Calculated properties

We ran HSE06 on r²SCAN geometries on 3C-SiC (F-43m) with As on 6.25% of the C sites (3.0×10²¹ cm⁻³) (periodic array of neutral dopants, at the undoped r2SCAN lattice, no spin-orbit coupling) (remark: this method missed its lab check) and found that its calculated band gap change of the undoped host at the same electron concentration in a jellium background is -0.108 eV, its electron effective mass from the plasma frequency (undoped host in jellium, same n) is 0.392 m_e and its Drude plasma frequency of the pristine host with the same electron concentration and a uniform compensating background is 3.26 eV.
When the product complex of the gas-phase reaction Al(CH3CH(CH3)O)(CH3)2 + Si(OH)(OSiH3)3 → Al(CH3CH(CH3)O)(CH3)(OH) + Si(CH3)(OSiH3)3 (singlet; second reactant: a molecular model of a lone silanol; surface modeled: silica) is calculated with ωB97X-D3(BJ), the distance between the Si and C atoms that become bonded in the reaction is 1.84 Å and the Si–C Mayer BO (bond made in the reaction) is 1.24.
We ran r²SCAN+rVV10 on H2 adsorbed on methylated a-SiO$_2$ (SiOCH model, 2.8 Si-CH$_3$/nm², 1.4 OH/nm²) after the reaction O-H* + MoOCl$_4$ → O-MoOCl$_3$* + HCl (A = 1.45 nm² per cell) (remark: one patch of a glass that a learned potential made; the reference surface relaxed to a lower form; the slab may have a lower form) and found that its shortest hydrogen–oxygen distance, from the molecule to the surface is 2.84 Å and its net Bader charge of the adsorbed molecule is 0.00 e.
We ran r²SCAN+rVV10//rev-vdW-DF2 on Sc(C2H5)I2 adsorbed on Al/Sc-terminated Al3Sc(111) (remark: the same calculation in rev-vdW-DF2 missed its lab check) and found that its formation energy referenced to solid Sc and gas-phase CH$_4$, HI and H$_2$ is -4.51 eV.
We ran ωB97M-V//ωB97X-D3(BJ) on the gas-phase dissociation EtCHO → CH3CHCHO + H (parent molecule: propanal) (remark: not checked against measurements) and found that its bond dissociation energy at 0 K is 3.77 eV.
When a vacancy of In next to a vacancy of P in zinc-blende InP (space group F-43m) (charge -1, spin 1/2, about C3v symmetry, nucleus: P with 4 In at 2.56 Å, 6.32 Å from the atom with the most spin, mean of 6 alike) is calculated with PBEsol on HSE06 geometries (remark: this charge is never the stable one; the isotropic part lacks core polarization; in a test radical the isotropic part was over 25% off the all-electron value), the isotropic ³¹P hyperfine coupling constant is 12.5 MHz and the ³¹P dipolar HFC A$_{dip}$ (A∥ = A$_{iso}$ + 2A_dip) is 2.40 MHz.
We ran r²SCAN-D4//ωB97X-D3(BJ) on gaseous Ni(NMe2)2⁺ (doublet, cation of: bis(dimethylamido)nickel) (remark: a ground state's spin is unsure) and found that its electronic spin-state splitting E$_{quartet}$ − E$_{doublet}$ is 0.19 eV.
We ran rev-vdW-DF2 on SiBrI$_2$(ads) → SiI$_2$(ads) + Br(ads) on Si-terminated tetragonal WSi$_2$(112) (remark: not checked against measurements; a pose with a barely broken bond is lower) and found that its ΔE$_{rxn}$ (species adsorbed separately) is -0.50 eV.
When an O atom (bonded to 3 Ga at 1.85 to 2.00 Å) (the lower in coupling of 2 such) in amorphous Ga$_2$O$_3$ (a-Ga$_2$O$_3$) (pristine, quenched model 3) is calculated with HSE06 on r²SCAN geometries (remark: such values missed their lab check; a learned potential made the glass), the ¹⁷O quadrupole coupling C_Q (eQV_zz/h) is 5.87 MHz.
When the reaction 3 Ir(EtCp)(cod)(g) + 5 SiH4(g) → Ir3Si5(s) + 3 cyclo[C(CHCH3)CHCHCHCH](g) + 6 C2H4(g) + 3 C2H2(g) + 5/2 H2(g) + 6 CH4(g) (cod: 1,5-cyclooctadiene) is calculated with optB88-vdW//rev-vdW-DF2 (remark: this method missed its lab check, putting depositions too far uphill), the electronic energy of reaction is 0.54 eV, the ΔG at 200 °C with each gas at 1 bar is -9.66 eV, the ΔG at 300 °C with each gas at 1 bar is -11.74 eV and the ΔG at 400 °C with each gas at 1 bar is -13.81 eV.
We ran DFT-r2SCAN on a Ga atom (bonded to 4 O; 3.81 Å from the defect) at an O vacancy (charge +2; the missing O was bonded to 1 In and 2 Ga; nearest metals Ga at 1.9 Å, In at 2.5 Å, Ga at 2.7 Å, In at 3.4 Å and Ga at 3.5 Å) in amorphous In-Ga oxide (In:Ga = 1:1) (remark: such values missed their lab check; a learned potential made the glass; includes a lasting rearrangement of the glass) and found that its NQCC C_Q for Ga-71 is 22.6 MHz and its electric-field-gradient (EFG) asymmetry η is 0.84.
When the aqueous cleavage of the Si-N bond of Si(NH2)3-NHSi(NH2)3 (a cluster model of silicon nitride) by HF with H3O⁺ (3 further explicit waters, etchant at 1 mol/L, its parts already together, an alternative to the lowest path found, associative path) is calculated with ωB97M-V/C-PCM//B3LYP-D4 (remark: this method missed its lab check; ωB97M-V's Si-N barriers are far below those from measured etch rates), the Gibbs energy of activation at 25 °C taken as the largest increase from the reactants or any preceding minimum is 69.8 kJ/mol.
When the phosphorus-containing Σ = 5 (001) twist boundary in face-centred cubic Ir (1.35 solute atoms/nm²) is calculated with DFT-r2SCAN (remark: this method missed its lab check), the segregation energy at the most favorable segregation site, referenced to the lowest-energy bulk Ir site (negative means segregation is favorable) is -1.62 eV.
When the aqueous-phase H$_3$O⁺-promoted hydrolysis of the Si–N linkage in a Si(OSiH$_3$)$_2$(OH)-NHSiH$_3$ cluster representing silicon oxynitride (plus 3 explicit H2O, etchant conc. 1 M, proceeding associatively) is calculated with PBE0-D3(BJ)/SMD//B3LYP-D4 (remark: this method missed its lab check; ωB97M-V's Si-N barriers are far below those from measured etch rates), the Gibbs energy of activation at 25 °C taken as the largest increase from the reactants or any preceding minimum is 53.6 kJ/mol and the log10 of the Eyring rate constant per bond (s⁻¹) at 25 °C and 1 M etchant is 3.4.
We ran r²SCAN on HSE06 geometries on a fluorine–vacancy defect pair (F$_{\mathrm{O}}$–V$_{\mathrm{Al}}$) in alpha-Al$_2$O$_3$ (charge -1, spin 1/2, about C1 symmetry, nucleus: F with 3 Al at 1.84 to 2.05 Å, part of the defect, 3.1 Å from the atom with the most spin) and found that its net spin within the atom's Voronoi cell is 0.000 electrons.
When the reaction Ti(CH3)(Cp)* → Ti(Cp)* + CH3* on Si-terminated TiSi(210) (axes b < c < a) is calculated with harmonic transition-state theory on r²SCAN+rVV10//rev-vdW-DF2 (remark: the same calculation in rev-vdW-DF2 missed its lab check on barriers), the 200 °C forward rate constant, log10(k/s⁻¹) is 1.7, the 300 °C forward rate constant, log10(k/s⁻¹) is 3.9, the 400 °C forward rate constant, log10(k/s⁻¹) is 5.4 and the 300 °C reverse rate constant per site at unit coverages, log10(k/s⁻¹) is 8.9.
We ran scalar-relativistic r²SCAN on an isolated Ar⁰–Cs⁰ atom pair (different orbitals for different spins, lowest state found) and found that its N$_α$ − N$_β$ at R = 0.25 Å is 1, its N$_α$ − N$_β$ at R = 0.35 Å is 1, its N$_α$ − N$_β$ at R = 0.4 Å is 1, its N$_α$ − N$_β$ at R = 0.45 Å is 1, its N$_α$ − N$_β$ at R = 0.5 Å is 1 and its N$_α$ − N$_β$ at R = 0.6 Å is 1.
We ran HISS on O_i defect in amorphous In-Ga-Zn oxide, cation ratio In:Ga:Zn = 5:1:3 (at a site where it rests at charge 0 as a peroxide ion, with O bonded to In at 2.15 Å, In at 2.15 Å, Ga at 2.33 Å, and O bonded to Ga at 1.91 Å, In at 2.51 Å) (remark: a learned potential made the glass; not checked against measurements, and a related check on crystals missed; one site in one model) and found that its (0/2-) level's depth below the conduction band minimum is 1.14 eV and its (0/2-) level relative to the valence band maximum is 1.98 eV.
We ran rev-vdW-DF2 on a NH overlayer on the Al-terminated (110) face of γ-TiAl (in-plane cell area 1.37 nm²) (remark: not checked against measurements) and found that its mean formation energy per adsorbate at 0.7 per nm², against NH$_3$(g) and H$_2$(g) is -1.08 eV, its mean formation energy per adsorbate at 2.2 per nm², against NH$_3$(g) and H$_2$(g) is -1.07 eV, its mean formation energy per adsorbate at 4.4 per nm², against NH$_3$(g) and H$_2$(g) is -1.06 eV, its mean formation energy per adsorbate at 6.6 per nm², against NH$_3$(g) and H$_2$(g) is -1.00 eV and its mean formation energy per adsorbate at 8.8 per nm², against NH$_3$(g) and H$_2$(g) is -0.97 eV.
When Rh$_2$As (space group Fm-3m) is calculated with PBEsol + Boltzmann transport (remark: the same calculation in r2SCAN missed its lab check), the ρ$_{ph}$(295 K) is 4.33 μΩ·cm, the ρ$_{ph}$(373 K) is 5.59 μΩ·cm and the ρ$_{ph}$(673 K) is 10.4 μΩ·cm.
When cyclo[C(CH$_2$CH$_3$)(O)CHCHCHCH]_ad → CH$_3$CH$_2$C(O)CHCHCHCH_ad on the (0001) surface of Co is calculated with optB88-vdW//rev-vdW-DF2 (remark: the same calculation in rev-vdW-DF2 missed its lab check), the intrinsic activation energy of the surface step, from the adsorbed reactant is 0.42 eV.
We ran r²SCAN+rVV10 on O$_2$ on unpassivated In$_{0.5}$Ga$_{0.5}$As(110) (adsorbed as the whole molecule, 0.69 per square nanometre) (remark: this method missed its lab check; the alloy is an ordered stand-in; a bond of the surface opens) and found that its adsorbate binding energy E$_b$ (more negative = stronger binding) is -1.07 eV.
We ran DFT-HSE06 on an O vacancy in amorphous In-Zn oxide (In:Zn = 1:3) (mean over samples, Fermi level at the conduction band minimum, against ½O2) (remark: a learned potential made the glass; not checked against measurements) and found that its combined formation (lowest) and long-range migration energy, E$_f$ + E$_b$, in the +2 charge state is 3.05 eV.
When HfCl4 adsorbed on a full inhibitor layer of methanesulfonic acid (bound by MeSO3H + NH2* → CH3SO3* + NH3; 3.4 per nm²) on amorphous Si3N4 with 4.3 NH2 and 4.3 NH per nm² (1.16 nm² cell) is calculated with transition-state theory on optB88-vdW//r²SCAN+rVV10 (remark: not checked against measurements; one patch of a glass that a learned potential made; the slab has a lower form; with estimated vibrations), the Arrhenius activation energy for molecular desorption (250 °C) is 1.40 eV, the base-10 logarithm of the rate constant for desorption of the intact molecule in s⁻¹ at 150 °C is 1.1, the base-10 logarithm of the rate constant for desorption of the intact molecule in s⁻¹ at 250 °C is 4.3 and the base-10 logarithm of the rate constant for desorption of the intact molecule in s⁻¹ at 350 °C is 6.4.